First-principles data

Task: estimate the PBE result for selenium on the nitrogen site (site 2 of 4) in YSc₂N₃ [Pmmm, #47] (1/12 substitution).
Answer: calculated highest occupied to lowest unoccupied eigenvalue gap 0.000 eV

Q: What does HSE06@PBE give for a neutral gallium-on-aluminum antisite (site 2 of 4) in GaAl₂P₂As [P1, #1] (24-atom host supercell)?
A: The calculated highest occupied to lowest unoccupied eigenvalue gap is 2.229 eV.

Q: What does r²SCAN give for Bi substituting for Sn in SnGe3 [P-6m2] (12.5% Bi)?
A: The calculated highest occupied to lowest unoccupied eigenvalue gap is 0.000 eV.

Q: What does PBE+D3(BJ) give for Si substituting for In in chalcopyrite CuInSe2 [I-42d] (12.5% Si)?
A: The calculated highest occupied to lowest unoccupied eigenvalue gap is 0.000 eV.

Q: What does optB88-vdW give for neutral interstitial oxygen in HgGeSb₂Te₅ [P3m1, #156] (36-atom host supercell)?
A: The calculated highest occupied to lowest unoccupied eigenvalue gap is 0.000 eV.

Task: estimate the PBE+D3(BJ) result for a neutral gallium vacancy (site 1 of 8) in Ga₈TeSe₇ [P3m1, #156] (48-atom host supercell).
Answer: calculated highest occupied to lowest unoccupied eigenvalue gap 0.000 eV

Q: What does PBE0 give for Zn substituting for Al (site 4 of 5) in LiCuAl10O16 [P2/m] (1 in 10)?
A: The calculated highest occupied to lowest unoccupied eigenvalue gap is 4.254 eV, the net spin magnetic moment per cell is 1 μB and the largest single-site spin moment (m_max) is 0.742 μB.

Task: estimate the HSE06@PBE result for a neutral phosphorus-on-aluminum antisite (site 1 of 5) in In₂Al₅PAs₆ [P1, #1] (28-atom host supercell).
Answer: calculated highest occupied to lowest unoccupied eigenvalue gap 0.487 eV

Task: estimate the r2SCAN+rVV10 result for a neutral germanium vacancy (site 7 of 7) in Ge₇Si₃ [R3m, #160] (30-atom host supercell).
Answer: calculated highest occupied to lowest unoccupied eigenvalue gap 0.000 eV

Task: estimate the PBE0@PBE result for a neutral phosphorus-on-gallium antisite (site 2 of 5) in Ga₅AlP₆ [P3m1, #156] (36-atom host supercell).
Answer: calculated highest occupied to lowest unoccupied eigenvalue gap 1.136 eV

Task: estimate the HSE06@PBE result for bromine on the selenium site in GeSiS₂Se₂ [P1, #1] (1/12 substitution).
Answer: calculated highest occupied to lowest unoccupied eigenvalue gap 0.898 eV, net spin magnetic moment per cell 0.999 μB and largest single-site spin moment (m_max) 0.146 μB

Task: estimate the PBEsol+D3 result for indium on the zinc site in zinc tin diarsenide [P-4m2, #115] (1/8 substitution).
Answer: calculated highest occupied to lowest unoccupied eigenvalue gap 0.000 eV

Q: What does PBEsol give for silicon on the gallium site (site 2 of 5) in Ga₅AlN₆ [P3m1, #156] (Si doping level: 20%)?
A: The calculated highest occupied to lowest unoccupied eigenvalue gap is 0.000 eV.

Q: What does PBE+D3(BJ) give for arsenic on the selenium site (site 1 of 3) in In₄Se₃S [P3m1, #156] (1/12 substitution) (remark: doubtful: the moment doesn't fit the electron count, so bands are partly filled on this k-mesh)?
A: The calculated highest occupied to lowest unoccupied eigenvalue gap is 0.000 eV.

Q: What does HSE06@PBE give for potassium gold(III) chloride [P2₁/c, #14]?
A: The calculated highest occupied to lowest unoccupied eigenvalue gap is 2.820 eV.

Q: What does PBE0 give for Y₂TaNbO₇N [P1, #1] (dopant pair: middle)?
A: The calculated highest occupied to lowest unoccupied eigenvalue gap is 2.620 eV, the net spin magnetic moment per cell is 2 μB and the largest single-site spin moment (m_max) is 1.297 μB.

Q: What does LDA give for indium on the molybdenum site (next to 6 Se) in Mo₂SSe₃ [P3m1, #156] (-0.75% equibiaxial strain parallel to (0001), In doping level 25%)?
A: The calculated highest occupied to lowest unoccupied eigenvalue gap is 0.000 eV.

Task: estimate the PBE0 result for neutral interstitial aluminum in Ga₃Al₃As₅Sb [P3m1, #156] (36-atom host supercell).
Answer: calculated highest occupied to lowest unoccupied eigenvalue gap 0.000 eV

Q: What does PBEsol give for a neutral indium vacancy in InGaPAs [R3m, #160] (28-atom host supercell) (remark: doubtful: the moment doesn't fit the electron count, so bands are partly filled on this k-mesh)?
A: The calculated highest occupied to lowest unoccupied eigenvalue gap is 0.000 eV.

Q: What does HSE06 give for a neutral Ge vacancy (site 1 of 3) in SiGe [P3m1] (under +1.5% of biaxial strain in the (0001) plane ({111} on the underlying cubic axes), 24-atom cell) (remark: doubtful: the step to a band edge, which was taken from another method's bands, may not hold here)?
A: The calculated highest occupied to lowest unoccupied eigenvalue gap is 0.000 eV.

Task: estimate the HSE06 result for Si substituting for B in a sheet of BN (1 in 16).
Answer: calculated highest occupied to lowest unoccupied eigenvalue gap 2.859 eV, net spin magnetic moment per cell 1 μB and largest single-site spin moment (m_max) 0.256 μB

Task: estimate the HSE06@PBE result for a neutral O vacancy (site 4 of 4) in BaPbZr2O6 [Amm2] (30-atom cell).
Answer: calculated highest occupied to lowest unoccupied eigenvalue gap 2.586 eV

Q: What does PBEsol give for a neutral beryllium-on-silicon antisite in ZrBeSi [Cmcm, #63] (+0.75% biaxial epitaxial strain on (10-10) (ordered-phase indexing), 24-atom simulation cell)?
A: The calculated highest occupied to lowest unoccupied eigenvalue gap is 0.000 eV.

Q: What does PBE give for InAlAsSb [Pmm2, #25]?
A: The calculated highest occupied to lowest unoccupied eigenvalue gap is 0.041 eV.

Q: What does HSE06@PBE give for arsenic on the phosphorus site in TlPbPS₄ [Pnma, #62] (1/4 substitution)?
A: The calculated highest occupied to lowest unoccupied eigenvalue gap is 2.223 eV.

Q: What does HSE03 give for a neutral indium vacancy (site 2 of 2) in In₂YAlN₄ [P3m1, #156] (+1.5% biaxial epitaxial strain on (0001) (ordered-phase indexing), 32-atom simulation cell)?
A: The calculated highest occupied to lowest unoccupied eigenvalue gap is 0.775 eV, the net spin magnetic moment per cell is 3 μB and the largest single-site spin moment (m_max) is 0.554 μB.

Q: What does r²SCAN give for BiSb₃Se₃Te₃ [Cm, #8]?
A: The calculated highest occupied to lowest unoccupied eigenvalue gap is 0.072 eV.

Q: What does AM05+U give for vanadium on the titanium site in titanium orthosilicate [Pnc2, #30] (1/4 substitution)?
A: The calculated highest occupied to lowest unoccupied eigenvalue gap is 1.636 eV.

Task: estimate the PBE result for BiSb3SeTe5 [P1].
Answer: calculated highest occupied to lowest unoccupied eigenvalue gap 0.132 eV

Task: estimate the PBE result for gallium on the silicon site (site 1 of 5) in SnSi₅ [P3m1, #156] (1/20 substitution).
Answer: calculated highest occupied to lowest unoccupied eigenvalue gap 0.000 eV

Task: estimate the PBEsol0 result for lithium on the magnesium site (site 3 of 5) in Mg₇ZnO₈ [P2/m, #10] (Li doping level: 7.14%) (remark: doubtful: the step to a band edge, which was taken from another method's bands, may not hold here).
Answer: calculated highest occupied to lowest unoccupied eigenvalue gap 0.000 eV

Task: estimate the LDA result for Ge substituting for Ga (next to 1 In and 3 Se) in InGa3Se2S2 [P3m1] (8.33% Ge).
Answer: calculated highest occupied to lowest unoccupied eigenvalue gap 0.000 eV